Calculated properties

Task: estimate the rev-vdW-DF2 result for Al(C2H5)I adsorbate on Al/Cu-terminated η2-CuAl(001) slab (axes b < c < a) (remark: this method missed its lab check).
Answer: formation energy ΔE_f with respect to solid aluminum and gaseous CH4, HI and H2 -0.86 eV

Task: estimate the hybrid DFT (HSE06) result for substitutional carbon on the oxygen site (CO) in periclase (magnesium oxide) (net spin moment: 2 μB for charge +2, 3 μB for charge +1) (remark: one charge is never the lowest (negative U)).
Answer: (2+/1+) level relative to the valence band maximum 1.25 eV and (2+/1+) level's depth below the conduction band minimum 5.29 eV

Q: What does DFT (r2SCAN) give for B migration by the interstitial mechanism in Si2N2O (Cmc21) (path: the lowest for long-range travel along one line, charge +3) (remark: a rival form or path lies close; not checked against measurements)?
A: The migration volume (positive if pressure raises the barrier) is -2.2 Å^3, the strain derivative of the migration barrier for biaxial strain in the (001) plane (tensile positive) is -90 meV/% and the strain derivative of the migration barrier for uniaxial stress along [100] (tensile strain positive) is -130 meV/%.

Q: What does LAK on r2SCAN geometries give for an In atom (neighbours O at 2.09, 2.23, 2.24, 2.34 and 2.58 Å; H at 1.83 Å; nearest metal In at 3.19 Å; 1.83 Å from the defect) at an O vacancy with one H 3.3 Å away (charge -1; as H on metal; the missing O was bonded to 3 In; the metals nearest to the vacant site are In at 1.4 Å, In at 1.9 Å, In at 2.3 Å, In at 3.1 Å and In at 3.8 Å) in amorphous In2O3 (remark: such values missed their lab check, which had only other elements; a learned potential made the glass; metals trap two of the electrons, and in HSE06 such forms are almost never as stable as charge +1; the sign means little, as η is near 1)?
A: The ¹¹⁵In nuclear quadrupole coupling constant (C_Q) is 319 MHz and the quadrupolar asymmetry is 0.90.

Q: What does RPBE ΔSCF on r2SCAN+rVV10 geometries give for an F atom (bonded to S; F-S 1.57 Å; one of 2 alike) of intact adsorbed SF4 on Ir(111) with one fcc-bound O atom per four top-layer Ir atoms (2×2 periodicity) (surface coverage 0.98 nm⁻²) (remark: its lab check passed, but had no case like this; at best metastable, as a reacted form is lower)?
A: The F 1s core-level binding energy (CLBE, Fermi-level reference, aligned to one measured peak) is 686.08 eV.

Q: What does DFT (r2SCAN) give for N diffusion along the symmetric tilt grain boundary of hcp Ru with boundary plane (11-24) and tilt axis [1-100] (remark: this method missed its lab check)?
A: The energy of the segregated solute minus that at its most stable site in bulk Ru is -1.80 eV.

Q: What does hybrid DFT (HSE06) give for the nitrogen-nitrogen pair (NO–NO) in rutile germanium dioxide (charge 0, spin 1, about C2h symmetry, nucleus: O with 3 Ge at 1.88 to 1.90 Å, 2.47 Å from the atom with the most spin, mean of 2 alike)?
A: The PAW-sphere p spin population of the atom is 0.001 electrons.

Q: What does DD-PBE0 on HSE06 geometries give for the chlorine-aluminum pair (ClO–AlZr) in monoclinic zirconia (#14) (charge -1, spin 1/2, on the O site with 3 Zr at a mean 2.09 Å, about C1 symmetry, nucleus: Zr with 7 O at 2.05 to 2.31 Å, 5.65 Å from the atom with the most spin) (remark: hardly checked against measurements for such a metal; much of the isotropic part may be the PAW potential's error; the isotropic part is numerically unsure by about 3 MHz; the orbital term is left out, and may be large; the isotropic part lacks core polarization)?
A: The ⁹¹Zr Fermi contact term A_iso is -6.53 MHz.

Task: estimate the r2SCAN molecular dynamics result for the Al knock-on in aluminum antimonide (AlSb) (#216) ([1 1 0.17] knock-on in a 144-atom cell at 0 K, 4-fold coordinated by Sb, launched 28° from the vector to a bonded neighbour, initial line of flight passing 0.5 Å from the Al atom 4.3 Å ahead).
Answer: largest single-atom E_kin excluding the struck atom, following a recoil of 6.91 eV 1.5 eV, largest single-atom E_kin excluding the struck atom, following a recoil of 8.29 eV 1.8 eV, largest single-atom E_kin excluding the struck atom, following a recoil of 9.95 eV 2.1 eV, largest single-atom E_kin excluding the struck atom, following a recoil of 11.9 eV 2.4 eV, largest single-atom E_kin excluding the struck atom, following a recoil of 14.3 eV 2.7 eV and largest single-atom E_kin excluding the struck atom, following a recoil of 15.7 eV 2.9 eV

Task: estimate the transition-state theory with Eckart tunneling on CCSD(T)//ωB97X-D3(BJ) result for the gas-phase ligand-exchange reaction SiHCl3 + Ga(CH3)3 → SiHCl2CH3 + Ga(CH3)2Cl (remark: not checked against measurements; its basis overbinds saddles with such heavy atoms, so the barrier is probably too low).
Answer: log10 k at 100 °C (high-pressure limit, k in cm³ molecule⁻¹ s⁻¹) -29.7, log10 k at 200 °C (high-pressure limit, k in cm³ molecule⁻¹ s⁻¹) -26.6, log10 k at 300 °C (high-pressure limit, k in cm³ molecule⁻¹ s⁻¹) -24.6 and log10 k at 400 °C (high-pressure limit, k in cm³ molecule⁻¹ s⁻¹) -23.1

Task: estimate the DFT (r2SCAN) result for Au migration by the vacancy mechanism in Ni3Si (Pm-3m) (on Ni's site, paired with a vacancy of Ni, rich limits set by the pure elements or spontaneous vacancies, ignoring other compounds) (remark: this method missed its lab check; an upper bound; diffusion in real samples may be far faster).
Answer: diffusion activation energy at the equilibrium vacancy concentration under Ni-rich conditions 2.50 eV and diffusion activation energy at the equilibrium vacancy concentration under Si-rich conditions 1.92 eV

Q: What does HSE06 ΔSCF on r2SCAN geometries give for the magnesium-carbon pair (MgAl–CO) in α-alumina (#167) (charge +1, atom: O with 1 C at 1.59 Å, 2 Al at 1.87 to 1.98 Å and 1 Mg at 2.04 Å, 1.6 Å from the defect) (remark: such values missed their lab check)?
A: The O 1s XPS chemical shift relative to the defect-free host is 1.51 eV.

Task: estimate the ωB97M-V/SMD//B3LYP-D4 result for the aqueous cleavage of the Si-N bond of SiF3-NHSiF3 (a cluster model of silicon nitride) by water (helped by H3PO4) (3 further explicit waters, etchant at 1 mol/L, associative path) (remark: this method missed its lab check; no saddle was found, so a constrained structure stands in for it).
Answer: E_el(TS1, Si-O formation) − E_el(separated reactants) -31.9 kJ/mol

Q: What does hybrid DFT (HSE06) give for V_O + 2 F near the a-HfO2/a-InGaZnO4 interface (2.0 angstroms inside the InGaZnO4 (amorphous) from interface 2) (remark: one site in one model; this method missed its lab check)?
A: The A_iso(17O) of the atom with the highest spin population, q = +1 is -48.3 MHz.

Task: estimate the RPBE//r2SCAN+rVV10 result for the etch step (*Ge)2(*GeH)GeF + HF(g) + NH3(g) → (*Ge)2GeF2 + *GeH2 + NH3(g) (HF breaking the Ge-Ge dimer bond, with NH3 as the proton's relay) on H/Ge(100)-(2×1) with H-Ge-Ge-H dimers (in-plane cell area of 1.28 nm²) (remark: r2SCAN+rVV10 missed its lab check on barriers).
Answer: barrier height ΔE‡ above the adsorbed pre-reaction complex 0.85 eV and overall energy barrier (largest increase from any state to a subsequent one, including desorption) 0.85 eV

Task: estimate the DD-r2SCAN result for interstitial H in wurtzite BeO (P63mc) (net spin 0 μB at charge +1 and 1 μB at charge 0, in a metastable form at charge 0) (remark: one charge is never the lowest (negative U); such values missed their lab check).
Answer: vertical emission energy for recombination of a conduction band electron with the defect in charge state +1 0.46 eV, E_opt (vertical), electron photoionization to the conduction band from charge 0 7.47 eV, vertical photoluminescence energy for hole capture at charge 0 4.24 eV and optical ionization energy (vertical) for hole detrapping from charge +1 11.25 eV

Q: What does DFT (r2SCAN) give for an O atom (bonded to 4 In; 3.26 Å from the defect) at interstitial H (charge -1; as H on metal; nearest metals In at 1.8 Å, In at 1.9 Å, In at 2.9 Å, In at 3.0 Å and Ga at 3.7 Å) in amorphous In-Ga oxide (In:Ga = 2:1) (remark: such values missed their lab check; a learned potential made the glass; usually not the lowest form at this charge)?
A: The nuclear quadrupole coupling constant C_Q of ¹⁷O is 3.38 MHz and the quadrupolar asymmetry is 0.12.

Q: What does HSE06 ΔSCF on r2SCAN+rVV10 geometries give for a Zr atom (in C5H5Zr; bonded to 5 C, and to 3 O of the surface) of the adsorbed product of the step O-H* + (O)2Zr(C5H5)(NMe2)* → (O)3Zr(C5H5)* + HNMe2 (earlier: ZrCp(NMe2)3 binds at O-H and loses NMe2 as HNMe2, then the grafted group loses NMe2 as HNMe2 to another O-H) on amorphous SiO2 with a surface OH density of 4.1 nm⁻² (surface coverage 0.69 nm⁻²) (remark: its lab check passed, but had no case like this; one small patch, and a learned potential made the glass; the surface is metastable, as it has a lower form; its calibration, in a metal, may not carry over; the product may have lower forms; less sure for a transition metal in a compound)?
A: The Zr 3d5/2 binding energy (referenced to the vacuum level of the adsorbate-free surface, calibrated to one measured line) is 187.87 eV.

Q: What does PBEsol on r2SCAN geometries give for Cd migration by the vacancy mechanism in Ti2AlN (P63/mmc) (on Al's site, paired with a vacancy of Al) (remark: the same calculation in r2SCAN missed its lab check)?
A: The Q at fixed vacancy concentration is 0.71 eV.

Task: estimate the r2SCAN+rVV10 result for a Si atom (in C3H9Si; bonded to 3 C, and to O of the surface) of reacted SiMe3F (split into C3H9Si (on O) and F (on Hf)) on pristine monoclinic HfO2(-111) (surface coverage 0.76 nm⁻²) (remark: other products may be lower).
Answer: distance from Si to its nearest bonded C neighbour 1.85 Å, max. Si-C bond distance 1.88 Å, adsorbate–surface Si–O bond length 1.67 Å and perpendicular height above the outermost heavy atom of the adsorbate-free substrate 1.7 Å

Q: What does DFT (r2SCAN) give for an O vacancy near the interface of SiO2 on the polar faces of 4H-SiC (model 3) (1.1 Å into the amorphous SiO2 from interface 1, the Si face, (0001), of 4H-SiC against SiO2, at a site bonded to 2 Si) (remark: one site in one model; the same calculation in HSE06 missed its lab check)?
A: The E(+2/0) − E_V in terms of the 4H-SiC valence band edge is 0.22 eV.

Task: estimate the DFT (r2SCAN) result for interstitial H in amorphous In-Al oxide (In:Al = 2:1) (charge -1, with H bonded to In at 1.88 Å, In at 2.05 Å, and 2.54 Å from the nearest O) (remark: a learned potential made the glass; this method's wavenumbers just missed their lab check).
Answer: highest harmonic vibrational frequency of H 1284 1/cm and Bader charge of H -0.45 e

Task: estimate the harmonic transition-state theory on optB88-vdW//rev-vdW-DF2 result for the elementary step AlH(CH3)2* ⟶ AlH(CH3)* + CH3* on Al3Ta(110) (Al termination) precovered with 8.6 CH3O/nm² (A = 1.4 nm²) (remark: the same calculation in rev-vdW-DF2 missed its lab check on clean surfaces' barriers; the surface itself rearranges; the layer rearranges into a higher form than its reference, and a lower one may exist; an adsorbed state may be short-lived; the layer has a lower arrangement that the search missed; only an estimate, as no saddle converged).
Answer: log₁₀ of the forward rate constant k_f (s⁻¹) at 200 °C -2.6, log₁₀ of the forward rate constant k_f (s⁻¹) at 300 °C -0.1 and log₁₀ of the forward rate constant k_f (s⁻¹) at 400 °C 1.6

Task: estimate the scalar-relativistic LDA result for a pair of neutral Os and Hg atoms in vacuum (lowest-lying state found, measured from the free-atom dissociation limit) (remark: not checked against measurements; lacks spin-orbit coupling, which matters here).
Answer: E_int at R = 1.2 Å 134.6 eV, E_int at R = 1.3 Å 86.89 eV, E_int at R = 1.4 Å 56.39 eV, E_int at R = 1.5 Å 36.71 eV, E_int at R = 1.6 Å 23.96 eV and E_int at R = 1.8 Å 9.554 eV

Q: What does PBEsol on HSE06 geometries give for substitutional molybdenum on the tin site (MoSn) in rutile tin dioxide (#136) (charge +1, spin 1/2, about D2h symmetry, nucleus: Sn with 6 O at 2.05 to 2.10 Å, 3.21 Å from the atom with the most spin, mean of 2 alike)?
A: The ∫(ρ↑ − ρ↓) dV over the atom's Voronoi cell is 0.030 electrons.

Task: estimate the harmonic transition-state theory on optB88-vdW//rev-vdW-DF2 result for H2(ads) → 2 H(ads) on the Rh(111) surface with a preadsorbed Me-amd coverage of 2.5 nm⁻² (1.57 nm² cell, Me-amd: N,N'-dimethylacetamidinate) (remark: the same calculation in rev-vdW-DF2 missed its lab check on clean surfaces' barriers).
Answer: 300 °C reverse rate constant per site at unit coverages, log10(k/s⁻¹) 8.1 and log10 of the reactive sticking coefficient at 300 °C, neglecting site blocking by the layer -0.1

Task: estimate the rev-vdW-DF2 result for an ordered monolayer of the sulfonic acid C6H6O3S (R-SO3H → RSO3* + H*, R = phenyl, H* on a surface anion) on bare hexagonal La2O3(0001) (remark: not checked against measurements; a small difference, which magnifies errors; at one density or more, includes a rearrangement of the surface).
Answer: incremental reaction energy per added molecule (2.99 → 3.74 nm⁻², negative if exothermic) -3.2 eV and incremental reaction energy per added molecule (3.74 → 4.99 nm⁻², negative if exothermic) -0.9 eV

Task: estimate the hybrid DFT (HSE06) result for the silicon-oxygen pair (SiAl–ON) in wurtzite aluminum nitride (charge -1, spin 1/2, about Cs symmetry, nucleus: N with 4 Al at 1.88 to 1.90 Å, 3.62 Å from the atom with the most spin, mean of 2 alike).
Answer: ¹⁴N isotropic hyperfine coupling constant 17.8 MHz, dipolar hyperfine coupling T of ¹⁴N (A∥ = A_iso + 2T) 1.23 MHz, C_Q(¹⁴N) -0.20 MHz, η_EFG 0.76, ∫(ρ↑ − ρ↓) dV over the atom's Voronoi cell 0.033 electrons and net s-electron spin within the atom's projector augmented-wave sphere 0.006 electrons

Task: estimate the rev-vdW-DF2 result for the reaction Zr(cyclo[CCHCHCHCH])* → Zr* + cyclo[CCHCHCHCH]* on Al-terminated D023-ZrAl3(110) (remark: this method puts whole depositions too far uphill).
Answer: ΔE_rxn (species adsorbed separately) 1.69 eV

Task: estimate the RPBE on r2SCAN+rVV10 geometries result for a shorted capacitor of polar (Pca21) HfO2 (111) between Ru(0001) electrodes (6 cation planes thick, hcp Ru strained to fit the film, abrupt single-domain model, polarization counted from cubic fluorite, with 1/2 F added for each outermost cation at its top interface) (remark: not checked against measurements; such voltages were far off in lab checks, mostly with the wrong sign).
Answer: (φ_n^top − φ_n^bottom)/e at zero displacement field 0.17 V

Q: What does r2SCAN with HSE06 band edges give for Mo on Si's site in ZrSiO4 (I41/amd) (with the pure elements as reservoirs) (remark: not checked against measurements)?
A: The E_form (E_F at midgap) is 5.08 eV and the preferred defect charge q with the electron chemical potential at mid-gap is 1 e.

Q: What does DD-r2SCAN give for the vacancy-gallium pair (VAs–GaAs) in zinc-blende gallium arsenide (total spin moment of 1 μB in the -2 charge state and 0 μB in the -3 charge state, with a metastable structure in the -2 charge state) (remark: one charge is never the lowest (negative U); the same atoms are lower as another defect; such values missed their lab check)?
A: The structural relaxation energy of the q = -2 state from the atomic positions of the q = -3 state is 0.15 eV, the Huang-Rhys parameter for charge state -2, from the relaxed geometry of charge state -3 is 11, the effective phonon energy ħΩ in charge state -2, along the -2/-3 configuration coordinate is 13 meV, the structural relaxation energy of the q = -3 state from the atomic positions of the q = -2 state is 0.20 eV, the Huang-Rhys parameter for charge state -3, from the relaxed geometry of charge state -2 is 13 and the effective phonon energy ħΩ in charge state -3, along the -2/-3 configuration coordinate is 15 meV.